At the ωB97M-V/SMD//B3LYP-D4 with no outer waters level, the aqueous conversion of [Mn(C3H4N2)(OH)(H2O)4]⁺ (octahedral, sextet, ligand bound by 1 ring N, protonated at ring N) to [Mn(C3H4N2)(OH)(H2O)3]⁺ (trigonal bipyramidal, sextet, ligand bound by 1 ring N, protonated at ring N) (balanced by liquid water; ligand, in any protonation state: pyrazole) (remark: not checked against measurements) shows a ΔG°(25 °C) of 5.5 kJ/mol. At the PBE0-D3(BJ)/SMD//B3LYP-D4 with no outer waters level, the aqueous conversion of [Hf(HPO4)(OH)4(H2O)]²⁻ (octahedral, singlet, ligand bound by 1 phosphoryl O, protonated at phosphoryl O) to [Hf(H2PO4)(OH)5]²⁻ (octahedral, singlet, ligand bound by 1 phosphoryl O, protonated at phosphoryl O ×2) (balanced by liquid water; ligand, in any protonation state: phosphate) (remark: not checked against measurements) shows a ΔG°(25 °C) of 8.8 kJ/mol. At the ωB97M-V/SMD//B3LYP-D4 with no outer waters level, the aqueous conversion of [In(C4H5O4)(OH)(H2O)4]⁺ (octahedral, singlet, ligand bound by 1 carboxyl O, protonated at carboxyl O) to [In(C4H4O4)(H2O)5]⁺ (octahedral, singlet, ligand bound by 1 carboxyl O) (balanced by liquid water; ligand, in any protonation state: succinate) (remark: not checked against measurements) shows a ΔG°(25 °C) of -3.6 kJ/mol. At the PBE0-D3(BJ)/SMD//B3LYP-D4 with no outer waters level, the aqueous conversion of [Y(NO3)(H2O)7]²⁺ (capped square antiprismatic, singlet, ligand bound by 2 O) to [Y(NO3)(H2O)6]²⁺ (square antiprismatic, singlet, ligand bound by 2 O) (balanced by liquid water; ligand, in any protonation state: nitrate) (remark: not checked against measurements) shows a ΔG°(25 °C) of -6.9 kJ/mol.